Calculated properties

DFT (r2SCAN) run on ZrTiSnC (P63mc) finished: resistivity–mean free path product along the worst axis = 28.0 ×10⁻¹⁶ Ω m²
DFT (r2SCAN) run on orthorhombic CoZr6N4 (Cmcm) finished: resistivity–mean free path product along the worst axis = 38.4 ×10⁻¹⁶ Ω m²
DFT (r2SCAN) run on orthorhombic Ti3B4 (Immm) finished: resistivity–mean free path product along the worst axis = 21.4 ×10⁻¹⁶ Ω m²
DFT (r2SCAN) run on rhombohedral Pd3CuAl4 (R3) finished: resistivity–mean free path product along the worst axis = 22.7 ×10⁻¹⁶ Ω m²
DFT (r2SCAN) run on Fe5Co6Al (Immm) finished: resistivity–mean free path product along the worst axis = 14.8 ×10⁻¹⁶ Ω m², spin polarization of the current = 94 %
DFT (r2SCAN) run on Hf3Ga (Cmcm) finished: resistivity–mean free path product along the worst axis = 22.6 ×10⁻¹⁶ Ω m²
DFT (r2SCAN) run on tetragonal SrLa2Sn9 (P4/mmm) finished: resistivity–mean free path product along the worst axis = 12.9 ×10⁻¹⁶ Ω m²
DFT (r2SCAN) run on NiRuRh (Imm2) finished: resistivity–mean free path product along the worst axis = 8.12 ×10⁻¹⁶ Ω m²
DFT (r2SCAN) run on tetragonal SrPd2SbAs (P4/nmm) finished: resistivity–mean free path product along the worst axis = 53.6 ×10⁻¹⁶ Ω m²
DFT (r2SCAN) run on tetragonal ScAu2Zn4 (P4_2/mnm) finished: resistivity–mean free path product along the worst axis = 19.1 ×10⁻¹⁶ Ω m²
DFT (r2SCAN) run on monoclinic Cu2Au6In (C2/m) finished: resistivity–mean free path product along the worst axis = 12.7 ×10⁻¹⁶ Ω m²
DFT (r2SCAN) run on rhombohedral Hf3Co8Pd (R3m) finished: resistivity–mean free path product along the worst axis = 23.9 ×10⁻¹⁶ Ω m², spin polarization of the current = 68 %
DFT (r2SCAN) run on MgPd4Au3 (I4/mmm) finished: resistivity–mean free path product along the worst axis = 18.9 ×10⁻¹⁶ Ω m²
DFT (r2SCAN) run on CaPtAl (Pnma) finished: resistivity–mean free path product along the worst axis = 35.3 ×10⁻¹⁶ Ω m²
DFT (r2SCAN) run on orthorhombic VMoPt2 (Cmmm) finished: resistivity–mean free path product along the worst axis = 13.2 ×10⁻¹⁶ Ω m²
DFT (r2SCAN) run on Sr2Pt6GaGe (C2/m) finished: resistivity–mean free path product along the worst axis = 41.6 ×10⁻¹⁶ Ω m²
DFT (r2SCAN) run on rhombohedral TiMo6 (R-3m) finished: resistivity–mean free path product along the worst axis = 10.7 ×10⁻¹⁶ Ω m²
DFT (r2SCAN) run on Sc3IrPd2Sn3 (P-62m) finished: resistivity–mean free path product along the worst axis = 89.2 ×10⁻¹⁶ Ω m²
DFT (r2SCAN) run on La2IrCu3Sn4 (P-4m2) finished: resistivity–mean free path product along the worst axis = 24.6 ×10⁻¹⁶ Ω m²
DFT (r2SCAN) run on orthorhombic Ti2Cr (Cmcm) finished: resistivity–mean free path product along the worst axis = 53.2 ×10⁻¹⁶ Ω m²
DFT (r2SCAN) run on monoclinic YMg11Ag (C2/m) finished: resistivity–mean free path product along the worst axis = 21.6 ×10⁻¹⁶ Ω m²
DFT (r2SCAN) run on Y5Ge2Sb (I4/mcm) finished: resistivity–mean free path product along the worst axis = 43.5 ×10⁻¹⁶ Ω m², spin polarization of the current = 41 %
DFT (r2SCAN) run on orthorhombic YRh2B2 (Fddd) finished: resistivity–mean free path product along the worst axis = 26.3 ×10⁻¹⁶ Ω m²
DFT (r2SCAN) run on tetragonal In12Sn3Sb (P4/mmm) finished: resistivity–mean free path product along the worst axis = 14.6 ×10⁻¹⁶ Ω m²